trigonal BaSi2 (P-3m1), +2.4% uniaxial strain along [0001], other dimensions held; HSE06 hybrid DFT (remark: doubtful); strain energy Es 3.797 meV/atom